Simulation summary

## an SnS-type monolayer of SnGeSSe (Ge and Se above, Sn and S below), uniform polarization reversal at fixed lattice
GGA-PBEsol results
remark: not checked against measurements
polarization switching barrier: 15.97 meV per 4-atom cell